DFT results

- Ta2Se5 (Pmmn, orthorhombic): HSE06+D3 theoretical band-gap energy 1.5 eV
- AlPGeS (P3m1, trigonal), using the AlPSiS cell parameters: DD-RSH-CAM theoretical band-gap energy 1.8 eV
- Ti4VSn3 (I4/mmm, tetragonal): r2SCAN meta-GGA volume 18 Å^3/atom
- GaAl2Sb3 (P3m1, trigonal): GLLB-SC conduction-band effective mass 0.07 m₀
- NiAs-type scandium monotelluride (P63/mmc, hexagonal), sheared by +2.25% between the [1-100] and [11-20] axes: HSE06 hybrid DFT theoretical band-gap energy 0.0 eV
- ZrRuCoGa (F-43m, cubic): PBEsol+SOC density of states within about 0.2 eV of the Fermi energy 0.152 states/eV per atom
- Ti2Co3Al2 (R3m, rhombohedral): r2SCAN meta-GGA (remark: doubtful: two programs disagree under PBEsol) net magnetization 0.6 μ_B/atom
- Mg3Cd2ZnTe6 (P-4m2, tetragonal), under uniaxial strain of +1.5% in the [001] direction: PET-OMAD-S (machine-learned potential) volume 33 Å^3/atom
- Ga2ScB2N5 (R3m): r2SCAN meta-GGA theoretical band-gap energy 2.4 eV
- TiCo4Pt (F-43m, cubic): EAM (force field) bulk elastic modulus 205 GPa
- AuCoO2 (P63/mmc), -0.75% uniaxial strain along [0001]: r2SCAN meta-GGA theoretical direct band gap 1.405 eV
- wolframite-type gallium tantalate (P2/c, monoclinic): SCAN+rVV10 formation enthalpy -2.7 eV per atom
- SrVAsO6 (P312): DFT (PBEsol) formation enthalpy -2.2 eV per atom
- Mg4ZnSe5 (R-3m, rhombohedral): DFT-LDA conduction-band effective mass 0.26 m₀
- Ti3CrTe6 (R-3, rhombohedral): r2SCAN meta-GGA volume 26 Å^3/atom
- InAl3P2SbAs (Cm, monoclinic): optPBE-vdW conduction-band effective mass 0.14 m₀